Calculated properties

| Crystal | System | Functional | Remark | C_Q(⁷¹Ga) [MHz] |
|---|---|---|---|---|
| InGaZnO₄ (amorphous) | Ga atom (bonded to 4 O; 3.80 Å from the defect) at an O vacancy (charge 0; the missing O was bonded to 3 In and 1 Ga; nearest metals In at 1.5 Å, In at 2.1 Å, Ga at 2.5 Å, In at 2.8 Å and Ga at 3.5 Å) | HSE06 on r²SCAN geometries | such values missed their lab check; a learned potential made the glass | 10.9 |